crystal  space group  theory  result  experiment
orthorhombic CdP$_{2}$  -  r²SCAN  density 4.13 g/cm³; energy above competing phases -45 meV/atom; cohesive energy 2.82 eV/atom  density 4.19 g/cm³ (α, single crystal, directly measured density)
Zn3(BO3)2  C2/c  r²SCAN  density 4.25 g/cm³; energy above competing phases 28 meV/atom; cohesive energy 5.15 eV/atom  -
TiGa6  P63/mmc  r²SCAN  density 6.52 g/cm³; energy above competing phases -1 meV/atom; cohesive energy 3.33 eV/atom; states at Fermi level 0.38 per eV per atom  -
LaAsP4  P21/m  r2SCAN+D4  density 4.12 g/cm³; energy above competing phases 8 meV/atom  -